First-principles data

1. non-crystalline In–Ga–Zn oxide with [In]:[Ga]:[Zn] = 4:1:1, O atom (bonded to 2 In and 1 Ga; 2.84 Å from the defect) at interstitial H (charge -1; as a hydroxyl; nearest metals In at 2.4 Å, Zn at 2.6 Å, In at 2.8 Å, In at 2.8 Å and In at 3.1 Å): HSE06 on r2SCAN geometries (remark: such values missed their lab check; a learned potential made the glass; metals trap two of the electrons, and in HSE06 such forms are almost never as stable as charge +1; includes a lasting rearrangement of the glass) quadrupole coupling C_Q of ¹⁷O 5.90 MHz
2. non-crystalline In–Ga–Zn oxide with [In]:[Ga]:[Zn] = 5:1:3, O atom (bonded to 2 In and 2 Zn at 2.01 to 2.15 Å), quenched structure 3, no defects: r2SCAN with semicore states (remark: such values missed their lab check; a learned potential made the glass) quadrupole coupling C_Q of ¹⁷O -2.27 MHz
3. non-crystalline In–Ga–Zn oxide with [In]:[Ga]:[Zn] = 1:1:2, O atom (bonded to 1 In and 3 Zn at 1.94 to 2.20 Å), quenched structure 1, no defects: r2SCAN with semicore states (remark: such values missed their lab check; a learned potential made the glass; the sign means little, as η is near 1) quadrupole coupling C_Q of ¹⁷O -1.66 MHz
4. non-crystalline In–Ga–Zn oxide with [In]:[Ga]:[Zn] = 1:1:4, O atom (bonded to 1 In and 3 Zn; 3.18 Å from the defect) at an O vacancy (charge +2; the missing O was bonded to 1 In, 1 Ga and 1 Zn; nearest metals Ga at 1.9 Å, In at 2.1 Å, Zn at 2.3 Å, Zn at 3.2 Å and Zn at 3.3 Å): r²SCAN (remark: such values missed their lab check; a learned potential made the glass; includes a lasting rearrangement of the glass) quadrupole coupling C_Q of ¹⁷O -2.73 MHz, field-gradient asymmetry η 0.49
5. low-density non-crystalline InGaZnO4 (mass density 4.75 g/cm³), O atom (bonded to 1 In and 2 Ga; 3.95 Å from the defect) at an O vacancy holding two H (charge +2; as one H on metal and a hydroxyl; the missing O was bonded to 2 In and 1 Zn; nearest metals In at 2.0 Å, Zn at 2.5 Å, Zn at 2.8 Å, Zn at 3.7 Å and Ga at 4.0 Å): r²SCAN (remark: such values missed their lab check; a learned potential made the glass; includes a lasting rearrangement of the glass) quadrupole coupling C_Q of ¹⁷O 5.24 MHz, field-gradient asymmetry η 0.33
6. amorphous In-Ga oxide (In:Ga = 1:5), O atom (bonded to 3 Ga; 3.57 Å from the defect) at interstitial H (charge -1; as a hydroxyl; nearest metals Ga at 2.4 Å, Ga at 2.7 Å, In at 2.7 Å, Ga at 2.9 Å and Ga at 3.6 Å): LAK on r2SCAN geometries (remark: such values missed their lab check; a learned potential made the glass; metals trap two of the electrons, and in HSE06 such forms are almost never as stable as charge +1; includes a lasting rearrangement of the glass) quadrupole coupling C_Q of ¹⁷O 4.13 MHz
7. non-crystalline In–Ga–Zn oxide with [In]:[Ga]:[Zn] = 1:3:2, O atom (bonded to 2 In and 2 Zn; 2.98 Å from the defect) at interstitial H (charge -1; as H on metal; nearest metals Zn at 1.7 Å, Zn at 2.1 Å, Ga at 2.5 Å, In at 3.2 Å and Zn at 3.4 Å): r²SCAN (remark: such values missed their lab check; a learned potential made the glass; usually not the lowest form at this charge) quadrupole coupling C_Q of ¹⁷O -2.45 MHz, field-gradient asymmetry η 0.88
8. amorphous oxide of In and Zn in the atomic ratio 1:5, O atom (bonded to 1 In and 3 Zn; 3.59 Å from the defect) at interstitial H (charge +1; as a hydroxyl; nearest metals Zn at 2.4 Å, In at 2.8 Å, Zn at 2.8 Å, Zn at 2.8 Å and In at 2.9 Å): LAK on r2SCAN geometries (remark: such values missed their lab check; a learned potential made the glass; includes a lasting rearrangement of the glass) quadrupole coupling C_Q of ¹⁷O 1.38 MHz
9. non-crystalline In–Ga–Zn oxide with [In]:[Ga]:[Zn] = 2:3:1, O atom (bonded to 1 In and 2 Ga; 2.83 Å from the defect) at an O vacancy (charge 0; the missing O was bonded to 1 In and 2 Ga; nearest metals Ga at 1.5 Å, Ga at 1.5 Å, In at 2.3 Å, Ga at 2.7 Å and Ga at 3.5 Å): r²SCAN (remark: such values missed their lab check; a learned potential made the glass; the sign means little, as η is near 1) quadrupole coupling C_Q of ¹⁷O 3.72 MHz, field-gradient asymmetry η 1
10. non-crystalline In–Ga–Zn oxide with [In]:[Ga]:[Zn] = 3:1:2, O atom (of a hydroxyl; neighbours Ga at 1.91 Å (which has 4 O), Zn at 1.92 Å (4 O); H at 0.988 Å; 0.99 Å from the defect) at interstitial H (charge +1; as a hydroxyl; nearest metals Zn at 2.2 Å, Ga at 2.5 Å, Ga at 2.8 Å, Zn at 2.8 Å and In at 3.0 Å): LAK on r2SCAN geometries (remark: such values missed their lab check; a learned potential made the glass) quadrupole coupling C_Q of ¹⁷O -5.52 MHz, field-gradient asymmetry η 0.27
11. non-crystalline In–Ga–Zn oxide with [In]:[Ga]:[Zn] = 10:1:1, O atom (bonded to 2 In and 2 Zn at 1.92 to 2.43 Å), quenched structure 2, no defects: HSE06 on r2SCAN geometries (remark: such values missed their lab check; a learned potential made the glass) quadrupole coupling C_Q of ¹⁷O 3.20 MHz
12. amorphous oxide of In and Ga in the atomic ratio 3:1, O atom (of a hydroxyl; neighbours In at 2.10 Å (which has 5 O), In at 2.24 Å (6 O); H at 0.982 Å; 0.98 Å from the defect) at interstitial H (charge -1; as a hydroxyl; nearest metals In at 2.5 Å, In at 2.5 Å, In at 2.8 Å, In at 3.0 Å and In at 3.1 Å): LAK on r2SCAN geometries (remark: such values missed their lab check; a learned potential made the glass; it may ionize in a larger cell; metals trap two of the electrons, and in HSE06 such forms are almost never as stable as charge +1; includes a lasting rearrangement of the glass; the sign means little, as η is near 1) quadrupole coupling C_Q of ¹⁷O -6.17 MHz, field-gradient asymmetry η 0.79
13. non-crystalline In–Ga–Zn oxide with [In]:[Ga]:[Zn] = 2:1:2, O atom (bonded to 3 In and 1 Ga; to 2 In and 1 Ga without the defect; 3.73 Å from the defect) at interstitial H (charge -1; as H on metal; nearest metals Zn at 1.6 Å, Ga at 1.8 Å, In at 3.0 Å, Zn at 3.5 Å and In at 3.5 Å): LAK on r2SCAN geometries (remark: such values missed their lab check; a learned potential made the glass; usually not the lowest form at this charge; includes a lasting rearrangement of the glass) quadrupole coupling C_Q of ¹⁷O 3.94 MHz
14. amorphous In-Zn oxide (In:Zn = 5:1), O atom (bonded to 4 In; 3.94 Å from the defect) at an O vacancy (charge 0; the missing O was bonded to 1 In and 2 Zn; nearest metals In at 1.7 Å, Zn at 1.7 Å, Zn at 2.6 Å, In at 3.5 Å and In at 3.6 Å): LAK on r2SCAN geometries (remark: such values missed their lab check; a learned potential made the glass; the sign means little, as η is near 1) quadrupole coupling C_Q of ¹⁷O -1.93 MHz
15. amorphous In-Ga oxide (In:Ga = 1:1), O atom (neighbours Ga at 1.81 Å (which has 4 O), Ga at 1.86 Å (4 O), In at 2.15 Å (6 O); 3.2 Å from the defect) at an O vacancy holding one H (charge +1; as H on metal; the missing O was bonded to 1 In and 2 Ga; nearest metals Ga at 1.7 Å, In at 2.2 Å, Ga at 2.8 Å, In at 3.4 Å and Ga at 3.6 Å): HSE06 on r2SCAN geometries (remark: such values missed their lab check; a learned potential made the glass; includes a lasting rearrangement of the glass) quadrupole coupling C_Q of ¹⁷O 4.60 MHz, field-gradient asymmetry η 0.41
16. amorphous In-Ga-Zn oxide (In:Ga:Zn = 2:2:1), O atom (bonded to 3 In; 2.68 Å from the defect) at interstitial H (charge -1; as H on metal; nearest metals Zn at 1.6 Å, In at 2.1 Å, Ga at 2.7 Å, In at 2.8 Å and In at 3.3 Å): r²SCAN (remark: such values missed their lab check; a learned potential made the glass; usually not the lowest form at this charge; includes a lasting rearrangement of the glass) quadrupole coupling C_Q of ¹⁷O 5.80 MHz, field-gradient asymmetry η 0.22